Simulation summary

Compound  Symmetry  Theory  Remark  Excess enthalpy over a mechanical mixture of P21/m TiSe3 and P21/m TiTe3 [meV/atom]
Ti2Te3Se3  #6  SevenNet-l3i5 (machine-learned potential)  doubtful: it includes the strain energy of another functional's geometry  -5.350